We ran LC-ωPBE-D3(BJ)/SMD//B3LYP-D4 with no outer waters on the aqueous conversion of [Ga(C3H4N2)2(OH)(H2O)3]²⁺ (octahedral, singlet, ligand bound by 2 ring N, protonated at ring N ×2) to [Ga(C3H4N2)2(OH)(H2O)2]²⁺ (trigonal bipyramidal, singlet, ligand bound by 2 ring N, protonated at ring N ×2) (balanced by liquid water; ligand, in any protonation state: imidazole) (remark: not checked against measurements) and found that its ΔG°(25 °C) is -4.9 kJ mol⁻¹.

We ran harmonic transition-state theory on r2SCAN+rVV10//rev-vdW-DF2 on the reaction RuO(Cp)* → RuO* + (Cp)* on Ru(10-15) (remark: the same calculation in rev-vdW-DF2 missed its lab check on barriers; an adsorbate's ring lies on the surface, and has nearly left its metal; the barrier may be too low, as DFT didn't follow the whole path) and found that its log10(kf/s⁻¹) at 200 °C is 9.7, its log10(kf/s⁻¹) at 300 °C is 10.3 and its log10(kf/s⁻¹) at 400 °C is 10.7.